Compound; Symmetry; System; Method; Remark; Hole conductivity effective mass (directional harmonic mean) [mₑ]
Cs2YbBrCl3; Cmme; -; GGA-PBEsol; doubtful; 1.200
HgCdMg2Te4; I-4; -; r2SCAN meta-GGA; -; 0.309
CO2; Pa-3; at 2 GPa; DFT-LDA; doubtful; 3.056
C10H22; P-1; at 2 GPa; r2SCAN+D3(BJ); doubtful; 1.949